compound	case	theory	remark	result
amorphous carbon-doped silicon oxide (SiCOH) with a methyl/Si molar ratio of two thirds (represented by Si₂₇C₁₈O₄₅H₅₄)	one Xe atom, static geometry at the minimum-energy site of one simulation cell, centre 2.69 Å from the closest atom of the guest-free glass, closest contact Xe···H = 2.98 Å	r2SCAN+rVV10	the glass is a bond-switching model	harmonic wavenumber of the guest with the glass held still (highest mode) 70 cm-1; harmonic wavenumber of the guest with the glass held still (2nd highest mode) 60 cm-1; harmonic wavenumber of the guest with the glass held still (3rd highest mode) 40 cm-1
Si₂N₂O in the amorphous state	one N2 molecule, at one cell's bottleneck, in a ring of 8 Si, 6 N and 2 O atoms, centred 1.54 Å from the nearest atom of the undisturbed glass, closest contact N to O 2.27 Å, at the transition state	r2SCAN+rVV10	a learned potential made the glass; for the intact gas, which may also react with the glass	harmonic wavenumber of the guest with the glass held still (highest mode) 2400 cm-1; harmonic wavenumber of the guest with the glass held still (2nd highest mode) 480 cm-1; harmonic wavenumber of the guest with the glass held still (3rd highest mode) 330 cm-1; harmonic wavenumber of the guest with the glass held still (4th highest mode) 260 cm-1; harmonic wavenumber of the guest with the glass held still (5th highest mode) 230 cm-1